Computed values

Calculations on Ba$_{2}$Ir$_{4}$Si$_{5}$ (#63) with r2SCAN meta-GGA yield an average Bader volume per Ba atom of 23.5 Å³, an average Bader volume per Ir atom of 23.5 Å³ and an average Bader volume per Si atom of 13.6 Å³.

With r2SCAN meta-GGA, we obtain for Mn$_{2}$AlSi (#139) an average Bader volume per Mn atom of 12.8 Å³, an average Bader volume per Al atom of 7.5 Å³ and an average Bader volume per Si atom of 18.4 Å³.

Calculations on KSrB$_{12}$ (#225) with r2SCAN meta-GGA yield an average Bader volume per K atom of 16.0 Å³, an average Bader volume per Sr atom of 16.8 Å³ and an average Bader volume per B atom of 9.6 Å³.

Calculations on LiLaZn$_{2}$Ge$_{2}$ (#164) with r2SCAN meta-GGA yield an average Bader volume per Li atom of 3.6 Å³, an average Bader volume per La atom of 23.0 Å³, an average Bader volume per Zn atom of 17.5 Å³ and an average Bader volume per Ge atom of 26.3 Å³.